Simulation summary

| Crystal | Symmetry | Case | Functional | Bader charge of the Sc atom (defect charge -1) [e] | Bader charge of the Sc atom (defect charge -2) [e] | Bader charge of the Sc atom (defect charge -3) [e] |
|---|---|---|---|---|---|---|
| 2H-MoTe2 | P63/mmc | Sc on Mo's site | r²SCAN+rVV10 | 1.52 | 1.51 | 1.49 |